Simulation summary

one Hf atom on a perfect, vacancy-free 1T-HfSe2 ML sheet (freestanding)
functional: HSE06+rVV10 on r2SCAN+rVV10 geometries
remark: the same calculation in r2SCAN+rVV10 missed its lab check; may not be converged
binding energy at the most stable site, relative to the free atom (positive = bound): 4.49 eV
transition-state energy relative to the isolated atom, for passage through the sheet: -2.74 eV

clean RuAl(110) slab, C atom (in CO; bonded to O, and to Ru of the surface; one of 2 alike) of reacted dicobalt hexacarbonyl tert-butylacetylene (split into C10H9Co2O4 (on Al and Ru), 2 × CO (on Ru) and H (on Ru)), adsorbate coverage of 1.00 per nm²
functional: PBEsol ΔSCF on r2SCAN+rVV10 geometries
remark: not checked against measurements; other products may be lower
core-level C 1s binding-energy shift (relative to C bonded to O and Co in gaseous CCTBA, after adding the adsorbate-free surface's work function): -2.58 eV

amorphous SiO2 with 4.1 OH per nm², carrying the product of O-H* + RuCp2 → O-Ru(C5H5)* + CpH, H2 adsorbed, 1.45 nm² of surface per supercell
functional: r2SCAN+rVV10
remark: one patch of a glass that a learned potential made; the precursor's own reaction is doubtful; the slab has a lower form
shortest hydrogen–ruthenium distance, from the molecule to the surface: 1.76 angstrom
max. intramolecular H-H elongation (adsorbed vs. gas phase): 13 %
net QTAIM (Bader) charge of the adsorbed species: -0.02 e

4H-SiC, silicon-hydrogen pair (Si(C)–H(i)), 4H polytype, charge -1, Cs symmetry, local vibrational mode: the 3rd highest of 3
functional: r²SCAN
harmonic vibrational frequency: 1348 cm⁻¹
harmonic vibrational frequency of the deuterated defect (H → D): 1002 cm⁻¹

aqueous conversion of [Ru(C6H6NO6)(H2O)2] (octahedral, doublet, ligand bound by 1 amine N and 3 carboxyl O) to [Ru(C6H6NO6)(H2O)3] (octahedral, doublet, ligand bound by 1 amine N and 2 carboxyl O), balanced by liquid water; ligand, in any protonation state: nitrilotriacetate
functional: r2SCAN-D4/SMD//B3LYP-D4 with no outer waters
remark: not checked against measurements
standard-state Gibbs free energy change (25 °C): 29.7 kJ/mol

amorphous Hf2Si2O5N2, reaction Hf-O + H2O → Hf-OH + H-O of one molecule with one Hf-O bond, at one 2.02 Å bond picked for a low transition state, with the attacked Hf bonded to 3 O and 2 N, and the leaving O to 3 Hf at angles of 122° and 133° to the bond
functional: r2SCAN+rVV10
remark: a learned potential made the glass; other bonds change too
ΔE_ZPE (free gas + empty glass → pre-reactive complex): 0.11 eV

BaPb (Cmcm, no. 63), r2SCAN-relaxed structure, c < a < b
functional: PBEsol + Boltzmann transport with a constant mean free path
remark: the same calculation in r2SCAN missed its lab check; so anisotropic that a polycrystal's value can lie far from the mean
295 K Hall concentration (unsigned, from the mean Hall coefficient): 0.369 ×10²² cm⁻³
μ_H/λ at 295 K (mean free path λ in nm): 3.41 cm²/(V s)

isolated Na⁰–Co⁰ atom pair, lowest-energy electronic solution found, vs. two non-interacting atoms
functional: scalar-relativistic r2SCAN
remark: not checked against measurements
potential energy of interaction with the atoms 0.45 Å apart: 799.9 eV
potential energy of interaction with the atoms 0.5 Å apart: 580.4 eV
potential energy of interaction with the atoms 0.6 Å apart: 328.4 eV
potential energy of interaction with the atoms 0.7 Å apart: 200.1 eV

TiSi2 (Cmcm, no. 63), slip on (010) with slip vector [100], interlayer distance across the slip plane: 1.58 Å, short axis a, intermediate axis c, long axis b
functional: RPBE on r2SCAN geometries
remark: not checked against measurements; the true top may lie between two points
γ_us (normal relaxation only): 1905 mJ/m²

amorphous indium gallium zinc oxide with an atomic ratio of In:Ga:Zn = 10:1:1, O atom (bonded to 4 In; 3.03 Å from the defect) at an O vacancy holding one H (charge -1; as H on metal; the missing O was bonded to 3 In; nearest metals Ga at 1.6 Å, In at 2.1 Å, In at 2.1 Å, In at 2.2 Å and In at 3.9 Å)
functional: r²SCAN
remark: not checked against measurements; a learned potential made the glass; it may ionize in a larger cell; metals trap two of the electrons, and in HSE06 such forms are almost never as stable as charge +1; without the cell's charged background, about 0.2 eV higher per unit of positive charge; with the core hole its sign may differ
initial-state ΔBE(O 1s) vs. the O mean in the defect-free film: 0.09 eV
defect-induced initial-state shift in the O 1s binding energy of the same atom: 0.14 eV

dissociative (e,2e) reaction of gas-phase BeCl leading to Cl⁺ and atomic Be
functional: B2GP-PLYP-D3(BJ)//ωB97X-D3(BJ)
remark: not checked against measurements
thermochemical threshold at 0 K: 16.88 eV

an adlayer of atomic N on N-terminated ε-TaN(10-11), 1.12 nm² cell
functional: rev-vdW-DF2
remark: not checked against measurements; the surface itself rearranges; a forced packing, past saturation
adsorbate formation energy averaged over the layer, 11.6 nm⁻², with the chemical potential set by N2(g): 0.45 eV